Simulation summary

TiN(111), with a full layer of NH in the places of the next N versus amorphous HfO2 with 6.7 OH per nm², initial uptake of MoO2Cl2 after the inhibitor (dimethylamino)trimethylsilane (100 Pa; a full layer wherever it stays), partial pressure of the precursor: 10 Pa by transition-state theory on rev-vdW-DF2//r2SCAN+rVV10 (no better than guessing on published processes) (remark: this method missed its lab check on sticking probabilities; first steps on ideal surfaces, not a film's selectivity; one patch of a glass that a learned potential made; the limits are for a further step that takes 1 s or no time; this approach missed its lab check on selectivity) → lower limit of log10 of the uptake rate on NH-covered TiN over that on HfO2 (250 °C) -2.1, upper limit of log10 of the uptake rate on NH-covered TiN over that on HfO2 (250 °C) 1.0